Calculated properties

With DFT (r2SCAN), we obtain for Tc₂Al (105) [I4/mmm, tetragonal] a work function of 4.38 eV.
Calculations on the (110) surface of Zr2Au3Al4 [Cmce] with DFT (r2SCAN) yield a work function of 4.33 eV.
With DFT (r2SCAN), we obtain for Y₂MgCu₂ (111) [P4/mbm, tetragonal] a work function of 3.33 eV.
When NbN (phase not stated) is measured, the work function is 3.92 eV. With DFT (r2SCAN), we obtain for ε-niobium nitride (101̄1) a work function of 3.93 eV.
With r²SCAN+rVV10, we obtain for Sc₉Al₃O₂ (0001) [P3̄m1, trigonal] a work function of 3.87 eV.
Calculations on CaCu5-type YFe₅ (303̄1) with DFT (r2SCAN) yield a work function of 3.61 eV.
With DFT (r2SCAN), we obtain for Y₄Te₃S₂ (201) [C2/m, monoclinic] a work function of 3.33 eV.
Calculations on the (10-13) surface of ZrAgZn [P63/mmc] with DFT (r2SCAN) yield a work function of 3.95 eV.
Calculations on the (100) surface of ullmannite-type PdSbS [P213] with RPBE yield a work function of 4.70 eV.
With r²SCAN+D4, we obtain for Y₆C₂N (401̄) [C2/m, monoclinic] a work function of 3.17 eV.
With DFT (r2SCAN), we obtain for Li₂Sc₃Pt₃ (101̄0) [P6₃/mcm, hexagonal] a work function of 3.97 eV.
Calculations on the (001) surface of ScRh4In3 [I4/mmm] with DFT (LDA) yield a work function of 4.34 eV.
With DFT (PBEsol), we obtain for the (101) surface of V2Cr2C3 [C2/m] (no spin) a work function of 4.31 eV.
With DFT (r2SCAN), we obtain for the (0001) surface of Y3Zr2N4 [P-3m1] a work function of 3.54 eV.
Calculations on the (111) surface of Fe3Co5 [Cmmm] with DFT (r2SCAN) yield a work function of 4.37 eV.
Calculations on Y₄HfN₅ (130) [I4/m, tetragonal] with DFT (r2SCAN) yield a work function of 1.75 eV.